Computed values

KRbSn₂O₃ (space group R3̄m) (+1.6% biaxial strain in the (0001) plane) was studied in HSE06@PBE, where its theoretical smallest direct gap equals 1.636 eV.